Simulation summary

r²SCAN run on C migration along the Σ5 (210)[001] symmetric tilt grain boundary in fcc Cu (remark: this method missed its lab check) finished: E_segr vs the solute in its ground-state site in bulk Cu (<0 = bound) = -0.82 eV